Calculations on CaFeB₂ [Pnma] with DFT (r2SCAN) yield an E_form of -0.14 eV atom⁻¹.

With DFT (r2SCAN), we obtain for Ba5ScNb15O23F2 [I4mm] an E_form of -2.75 eV atom⁻¹.

With DFT (r2SCAN), we obtain for LaPt [Cmcm] an E_form of -1.28 eV atom⁻¹. Experiment gives it a formation enthalpy of -199 kJ/mol (298 K, high temperature calorimetry).

Calculations on CsHf2Te3Se [P21/m] with r2SCAN+rVV10 yield an E_form of -1.22 eV atom⁻¹.

Calculations on Zn₂₉GeTe₂₄S₆ [C2] with HSEsol yield an E_form of -0.60 eV atom⁻¹.

With DFT (r2SCAN), we obtain for LiFeIr₃Al [Amm2] an E_form of -0.46 eV atom⁻¹.

Calculations on Ni₃CoO₆ [R3] with DFT (r2SCAN) yield an E_form of -1.14 eV atom⁻¹.

With DFT (r2SCAN), we obtain for Zr5Ir3Au7 [Cmcm] an E_form of -0.71 eV atom⁻¹.

With r2SCAN+rVV10, we obtain for layered perovskite Rb₂MgF₄ an E_form of -3.42 eV atom⁻¹.

With DFT (r2SCAN), we obtain for NaAc₂SbO₆ [P2₁/c] an E_form of -2.82 eV atom⁻¹.

Calculations on AcP (actinium phosphide) [Fm3̄m] with hybrid DFT (HSE06) yield an E_form of -1.70 eV atom⁻¹.

Calculations on Co₃Ni₄Ga₅ [P3̄m1] with DFT (r2SCAN) yield an E_form of -0.26 eV atom⁻¹.

With r2SCAN+U, we obtain for delafossite cuprous ferrite an E_form of -1.26 eV atom⁻¹. Experimentally, it has a formation enthalpy of -127.3 kcal/mol (single crystal, 298 K).

Calculations on La₃Pd₄Ge₄ [Immm] with r2SCAN+rVV10 yield an E_form of -0.97 eV atom⁻¹.

Calculations on HfW₃Cl₁₀ [Pnnm] with r2SCAN+rVV10 yield an E_form of -1.35 eV atom⁻¹.

With DFT (r2SCAN), we obtain for Si₂P₂H₇ [P1̄] an E_form of -0.01 eV atom⁻¹.

With DFT (r2SCAN), we obtain for Li₂ScHfN₃ [P2₁/c] an E_form of -1.59 eV atom⁻¹.

With r2SCAN+rVV10, we obtain for K₂ScTe₂ [P3̄m1] an E_form of -1.17 eV atom⁻¹.

Calculations on Nb2ReNi9 [C2/m] with DFT (r2SCAN) yield an E_form of -0.16 eV atom⁻¹.

Calculations on CsPt₅Ga₈ [P4/mmm] with DFT (r2SCAN) yield an E_form of -0.55 eV atom⁻¹.

With r2SCAN+U+rVV10, we obtain for NiTcAsO7 [P-3] an E_form of -1.44 eV atom⁻¹.

Calculations on W12Te2Se11S11 [P31m] with r2SCAN+D4 yield an E_form of -0.69 eV atom⁻¹.

With r2SCAN+rVV10, we obtain for Al₂Ge₅O₁₃ [P1̄] an E_form of -2.24 eV atom⁻¹.

With r2SCAN+rVV10, we obtain for NH₄Be₂(BO₃)F₂ (ABBF) [R3] an E_form of -2.09 eV atom⁻¹.